WC run on MnFe2Ni9 [P4/mmm, No. 123] finished: density of states within about 0.4 eV of the Fermi energy = 0.837 states/eV per atom, spin polarisation near the Fermi level = -32.27 %, largest single-site spin moment (m_max) = 3.169 μ_B
AM05 run on Fe3Pd4Ni2Si3 [P-3m1], on the lattice of Fe3Co4Ni2Si3 (remark: doubtful: the average over energy may be far from the value at the Fermi level itself, and can even change the other way) finished: density of states within about 0.4 eV of the Fermi energy = 0.755 states/eV per atom
DFT (PBE) run on Co2Ni2Cu4Al7 [P3m1, No. 156], (0001) in-plane biaxial strain of -2.4% finished: density of states within about 0.4 eV of the Fermi energy = 0.674 states/eV per atom, spin polarisation near the Fermi level = -47.95 %, largest single-site spin moment (m_max) = 1.404 μ_B, strain energy per atom = 15.06 meV per atom, average in-plane stress (tensile positive) = -7.051 GPa
DFT (PBE) run on CoNi3V8 [Pm-3m, No. 221] finished: density of states within about 0.4 eV of the Fermi energy = 1.730 states/eV per atom, spin polarisation near the Fermi level = 4.01 %, largest single-site spin moment (m_max) = 0.386 μ_B